Simulation summary

HSE06@PBE run on AlCl3 (aluminum chloride) (Pm-3m) finished: calculated band gap = 2.03 eV